Within DFT-HSE06, a (110) slab of niobium germanide Nb₈Ge (Fmmm) (8.3 Å thick film) is found to have a calculated band gap of 0.0 eV.